Simulation summary

## VCa6O8 in Fm-3m, Cu-on-Ca substitution, on 1 of 12 sublattice sites
HSE06 results
net spin magnetic moment per cell: 1 μB
maximum site-projected spin moment: 0.495 μB